Calculated properties

compound & case & method & remark & result \\
\hline
magnesium-doped Hf$_{0.5}$Zr$_{0.5}$O$_2$ in the polar Pca2_1 phase, Mg on 3.12% of cation sites with compensating V_O on 1.56% of O sites & film constrained in plane to the (001) net of the polar phase, biaxially strained by -3%, own lowest-energy orientation, alloy modeled by one Zr$_{16}$Hf$_{15}$MgO$_{63}$ SQS & r2SCAN+rVV10 & - & effective coordination number of O 3.4; average bond distance of O to its bonded neighbors 2.124 angstrom \\
tetragonal (P42/nmc) Hf$_{0.5}$Zr$_{0.5}$O$_2$:La with La at a cation-site fraction of 6.25% and compensating V_O at an O-site fraction of 1.56% & relaxed lattice parameters and positions (zero stress), one Hf$_{15}$Zr$_{15}$La$_2$O$_{63}$ SQS, no configurational averaging & r2SCAN+rVV10 & the tetragonal cell is distorted, and is tetragonal only on average & effective coordination number of O 3.3; average bond distance of O to its bonded neighbors 2.151 angstrom \\
P21/c-phase Hf$_{0.5}$Zr$_{0.5}$O$_2$ with 12.5% of the cation sites taken by Al and 6.25% of the anion sites taken by F & relaxed lattice parameters and positions (zero stress), one Hf$_{14}$Zr$_{14}$Al$_4$O$_{60}$F$_4$ SQS, no configurational averaging & r2SCAN+rVV10 & - & effective coordination number of O 3.2; average bond distance of O to its bonded neighbors 2.085 angstrom; effective coordination number of F 2.0; average bond distance of F to its bonded neighbors 2.065 angstrom \\
polar orthorhombic (Pca21) Hf0.5Zr0.5O2 with Mg on 6.25% of the cation sites and compensating vacancies on 3.12% of the O sites & (111) film at +2% biaxial strain, one quasi-random Hf15Zr15Mg2O62 cell & r2SCAN+rVV10 & - & effective coordination number of O 3.3; average bond distance of O to its bonded neighbors 2.138 angstrom \\
monoclinic (P21/c) HfO2 with Y on 12.5% of the cation sites, Si on 6.25% of the cation sites and compensating vacancies on 3.12% of the O sites & stress-free, one quasi-random Hf26Y4Si2O62 cell & r2SCAN+rVV10 & - & effective coordination number of O 3.0; average bond distance of O to its bonded neighbors 2.071 angstrom \\
Pca2_1 Hf$_{0.5}$Zr$_{0.5}$O$_2$:Si with 6.25% Si on the cation sublattice and 1.56% uncompensated O vacancies on the O sublattice & relaxed lattice parameters and positions (zero stress), one Hf$_{15}$Zr$_{15}$Si$_2$O$_{63}$ SQS, no configurational averaging & r2SCAN+rVV10 & - & effective coordination number of O 3.1; average bond distance of O to its bonded neighbors 2.086 angstrom \\
polar orthorhombic (Pca21) Hf0.5Zr0.5O2 with La on 6.25% of the cation sites and compensating vacancies on 1.56% of the O sites & clamped to the polar phase's (001) plane at -2% biaxial strain, in its own lowest orientation, one quasi-random Hf15Zr15La2O63 cell & r2SCAN+rVV10 & - & effective coordination number of O 3.3; average bond distance of O to its bonded neighbors 2.138 angstrom \\
polar orthorhombic (Pca21) Hf$_{0.5}$Zr$_{0.5}$O$_2$ with Ce on 6.25% of the cation sites & (001)-oriented film at +2% biaxial strain, single Hf$_{15}$Zr$_{15}$Ce$_2$O$_{64}$ special quasirandom structure & r2SCAN+rVV10 & - & effective coordination number of O 3.3; average bond distance of O to its bonded neighbors 2.157 angstrom \\
m-phase Hf$_{0.5}$Zr$_{0.5}$O$_2$ (P21/c) with a silicon content of 6.25% of all cations & film constrained in plane to the (001) net of the polar phase, biaxially strained by +1%, own lowest-energy orientation, alloy modeled by one Hf$_{15}$Zr$_{15}$Si$_2$O$_{64}$ SQS & r2SCAN+rVV10 & - & effective coordination number of O 3.1; average bond distance of O to its bonded neighbors 2.074 angstrom \\
polar orthorhombic (Pca21) Hf$_{0.5}$Zr$_{0.5}$O$_2$ with Ti on 6.25% of the cation sites & (111)-oriented film at +2% biaxial strain, single Hf$_{15}$Zr$_{15}$Ti$_2$O$_{64}$ special quasirandom structure & r2SCAN+rVV10 & - & effective coordination number of O 3.3; average bond distance of O to its bonded neighbors 2.129 angstrom \\
rock salt Al0.67Sc0.33N with O on 12.5% of the anion sites and compensating vacancies on 4.17% of the cation sites & stress-free, one quasi-random Al30Sc16N42O6 cell & r2SCAN+rVV10 & - & effective coordination number of O 4.2; average bond distance of O to its bonded neighbors 2.036 angstrom \\
Hf$_{0.5}$Zr$_{0.5}$O$_2$:Er (6.25 cat%) in the monoclinic P21/c phase with compensating V_O on 1.56% of sites & film constrained in plane to the (111) net of the polar phase, biaxially strained by +2%, own lowest-energy orientation, alloy modeled by one Hf$_{15}$Zr$_{15}$Er$_2$O$_{63}$ SQS & r2SCAN+rVV10 & - & effective coordination number of O 3.4; average bond distance of O to its bonded neighbors 2.130 angstrom \\
La,Si-codoped polar orthorhombic (Pca2_1) ZrO$_2$ with La on 6.25% and Si on 3.12% of the cation sites and compensating vacancies on 1.56% of the O sites & relaxed lattice parameters and positions (zero stress), one Zr$_{29}$La$_2$SiO$_{63}$ SQS, no configurational averaging & r2SCAN+rVV10 & - & effective coordination number of O 3.1; average bond distance of O to its bonded neighbors 2.113 angstrom \\
Hf$_{0.5}$Zr$_{0.5}$O$_2$:Ga (6.25 cat%) in the monoclinic P21/c phase with compensating V_O on 1.56% of sites & film constrained in plane to the (001) net of the polar phase, biaxially strained by +1%, own lowest-energy orientation, alloy modeled by one Hf$_{15}$Zr$_{15}$Ga$_2$O$_{63}$ SQS & r2SCAN+rVV10 & - & effective coordination number of O 3.4; average bond distance of O to its bonded neighbors 2.113 angstrom \\
tetragonal (P42/nmc) ZrO$_2$ co-doped with 6.25 at.% La and 3.12 at.% W (cation basis) & relaxed lattice parameters and positions (zero stress), one Zr$_{29}$La$_2$WO$_{64}$ SQS, no configurational averaging & r2SCAN+rVV10 & - & effective coordination number of O 3.2; average bond distance of O to its bonded neighbors 2.143 angstrom \\
(Nb, N)-codoped Pbcn Hf$_{0.5}$Zr$_{0.5}$O$_2$ with 12.5% of the cations replaced by Nb and 6.25% of the anions by N & relaxed lattice parameters and positions (zero stress), one Hf$_{14}$Zr$_{14}$Nb$_4$O$_{60}$N$_4$ SQS, no configurational averaging & r2SCAN+rVV10 & - & effective coordination number of O 2.9; average bond distance of O to its bonded neighbors 2.082 angstrom; effective coordination number of N 2.3; average bond distance of N to its bonded neighbors 1.976 angstrom \\
antipolar orthorhombic (Pbca) Hf0.5Zr0.5O2 with Y on 6.25% of the cation sites and compensating vacancies on 1.56% of the O sites & clamped to the polar phase's (001) plane at -1% biaxial strain, in its own lowest orientation, one quasi-random Hf15Zr15Y2O63 cell & r2SCAN+rVV10 & - & effective coordination number of O 3.4; average bond distance of O to its bonded neighbors 2.136 angstrom \\
tetragonal (P42/nmc) Hf$_{0.5}$Zr$_{0.5}$O$_2$:Fe with Fe at a cation-site fraction of 12.5% and compensating V_O at an O-site fraction of 3.12% & relaxed lattice parameters and positions (zero stress), one Hf$_{14}$Zr$_{14}$Fe$_4$O$_{62}$ SQS, no configurational averaging & r2SCAN+rVV10 & the tetragonal cell is distorted, and is tetragonal only on average & effective coordination number of O 3.3; average bond distance of O to its bonded neighbors 2.116 angstrom \\
wurtzite ZnO co-doped with Li (4.17% of cation sites) and B (4.17% of cation sites) & relaxed lattice parameters and positions (zero stress), one Zn$_{44}$Li$_2$B$_2$O$_{48}$ SQS, no configurational averaging & r2SCAN+rVV10 & - & effective coordination number of O 3.5; average bond distance of O to its bonded neighbors 1.882 angstrom \\
antipolar Pbca ZrO$_2$ co-doped with 6.25% La and 6.25% Gd on the cation sublattice and charge-compensated by 3.12% vacancies on the O sublattice & relaxed lattice parameters and positions (zero stress), one Zr$_{28}$La$_2$Gd$_2$O$_{62}$ SQS, no configurational averaging & r2SCAN+rVV10 & - & effective coordination number of O 3.3; average bond distance of O to its bonded neighbors 2.157 angstrom \\
antipolar Pbca phase of Hf$_{0.5}$Zr$_{0.5}$O$_2$ with 6.25% Ge substitution on the cation sublattice & film constrained in plane to the (001) net of the polar phase, biaxially strained by +3%, own lowest-energy orientation, alloy modeled by one Hf$_{15}$Zr$_{15}$Ge$_2$O$_{64}$ SQS & r2SCAN+rVV10 & - & effective coordination number of O 3.3; average bond distance of O to its bonded neighbors 2.136 angstrom \\
tetragonal (P42/nmc) ZrO$_2$ co-doped with 12.5 at.% La and 12.5 at.% Nb (cation basis) & relaxed lattice parameters and positions (zero stress), one Zr$_{24}$La$_4$Nb$_4$O$_{64}$ SQS, no configurational averaging & r2SCAN+rVV10 & the tetragonal cell is distorted, and is tetragonal only on average & effective coordination number of O 2.9; average bond distance of O to its bonded neighbors 2.130 angstrom \\
antipolar Pbca phase of Hf$_{0.5}$Zr$_{0.5}$O$_2$ with 3.12% Si substitution on the cation sublattice & relaxed lattice parameters and positions (zero stress), one Zr$_{16}$Hf$_{15}$SiO$_{64}$ SQS, no configurational averaging & r2SCAN+rVV10 & - & effective coordination number of O 3.3; average bond distance of O to its bonded neighbors 2.116 angstrom \\
6.25 cat.% Si-doped tetragonal Hf$_{0.5}$Zr$_{0.5}$O$_2$ (P42/nmc) with 3.12% uncompensated O vacancies per O site & relaxed lattice parameters and positions (zero stress), one Hf$_{15}$Zr$_{15}$Si$_2$O$_{62}$ SQS, no configurational averaging & r2SCAN+rVV10 & the tetragonal cell is distorted, and is tetragonal only on average & effective coordination number of O 3.0; average bond distance of O to its bonded neighbors 2.083 angstrom \\